| Compound | Space group | Method | Result |
|---|---|---|---|
| EuDyCuS3 | Pnma | r2SCAN | net moment without the 4f moments of Dy 0.00 μB per formula unit |
| GaAl3N4 | Pmn21 | r2SCAN | mean Bader charge (Ga) 1.64 e; mean Bader charge (Al) 2.49 e; mean Bader charge (N) -2.27 e |
| AgSnSb2Te4 | P2/m | r2SCAN+rVV10 | interband ε2 (0.5 eV) 28; interband ε2 (0.75 eV) 29; interband ε2 (1 eV) 49; interband ε2 (1.25 eV) 65; interband ε2 (1.5 eV) 52; interband ε2 (2 eV) 38 |
| Cu2 Mg4 Pt1 | R-3m | r2SCAN | interband ε2 (0.5 eV) 39; interband ε2 (0.75 eV) 42; interband ε2 (1 eV) 32; interband ε2 (1.25 eV) 28; interband ε2 (1.5 eV) 25; interband ε2 (2 eV) 19 |